A sheet of TeSe2 in C2 (1 layer) was studied in rVV10, where its electron effective mass m* equals 0.37 mₑ.
Within hybrid DFT (HSE06), a neutral Po monovacancy (V_Po) in FrYPo2 in P63/mmc, no. 194 (32-atom simulation cell) (remark: doubtful: the moment doesn't fit the electron count, so bands are partly filled on this k-mesh) is found to have a calculated widest gap in the density of states around EF of 0.552 eV, a calculated occupied-unoccupied gap of 0.000 eV, a total spin moment ms of the cell of 1.5 μB and a max. atomic spin moment ms of 0.137 μB.
Ti2PtSi2 in P4/mbm, no. 127 was studied in DFT (r2SCAN), where its cell length a equals 6.196 angstrom, its c lattice constant equals 3.826 angstrom, its ρ_calc equals 7.845 g/cm^3, its avg. NN distance rNN equals 2.449 angstrom and its average distance d_avg from Si to the 9 nearest atoms equals 2.561 angstrom.
The (001) surface of HfTi5Ga6 in Immm (17.9 Å film) was studied in DFT (PBEsol), where its surface formation energy equals 1.67 J m-2.